Calculated properties

| Formula | Space group | Functional | Electronic density of states near the Fermi level (within about 0.2 eV) [states/eV per atom] | Spin polarization near EF [%] | Largest on-site spin moment [μ_B] |
|---|---|---|---|---|---|
| orthorhombic Ni₃Co₃Ga₂ | No. 47 | PBEsol | 1.093 | -71.01 | 1.466 |